First-principles data

[DFT-r2SCAN] Ge solute at the Σ3 (112)[1-10] STGB in fcc Rh, 1 solute atom per 0.71 nm² (remark: this method missed its lab check): minimum segregation energy over all sites, relative to a substitutional site in bulk Rh (negative if bound) = -0.34 eV
[RPBE] W at the Rh/TaN coincidence phase boundary, (111) plane of Rh against the Ta-terminated (0001) plane of WC-type TaN, area per solute 1.00 nm², supercell with 16:13 surface cells, rotation angle 13.9°, in-plane strains in TaN of 1.5% and 1.5% (remark: not checked against measurements; an idealized interface, with no sites tried inside the TaN): minimum segregation energy over all sites, relative to a substitutional site in bulk Rh (negative if bound) = 0.19 eV
[RPBE] Pd at the coincidence interface of Rh(111) with Al-terminated α-Al2O3(0001), one solute atom per 0.75 nm², matched at 3:1 surface cells, rotated by 30°, Al2O3 strained by -2.2% and -2.2% (remark: not checked against measurements; an idealized interface, with no sites tried inside the Al2O3; the cell's two interfaces act on each other across the thin layer): minimum segregation energy over all sites, relative to a substitutional site in bulk Rh (negative if bound) = -0.22 eV
[DFT-r2SCAN] Ta at the Rh(111)/TiN(111) coincidence interface with Ti-terminated TiN, area per solute 1.00 nm², supercell with 16:13 surface cells, rotation angle 13.9°, in-plane strains in TiN of -0.4% and -0.4% (remark: not checked against measurements; an idealized interface, with no sites tried inside the TiN): minimum segregation energy over all sites, relative to a substitutional site in bulk Rh (negative if bound) = 0.21 eV
[RPBE] Co at the coincidence interface between Rh(111) and bcc Ta(110), one impurity atom per 0.75 nm², near-coincidence match of 6:5 surface cells, in-plane rotation 19.5°, misfit accommodated by straining the tantalum -0.4% and -2.4% (remark: not checked against measurements; an idealized interface, with no sites tried inside the Ta): minimum segregation energy over all sites, relative to a substitutional site in bulk Rh (negative if bound) = -0.04 eV
[DFT-PBEsol] Cu at the coincidence interface of Rh(111) with N-terminated wurtzite AlN(000-1), one solute atom per 0.75 nm², matched at 4:3 surface cells, rotated by 30°, AlN strained by -0.1% and -0.1% (remark: not checked against measurements; an idealized interface, with no sites tried inside the AlN): minimum segregation energy over all sites, relative to a substitutional site in bulk Rh (negative if bound) = -0.54 eV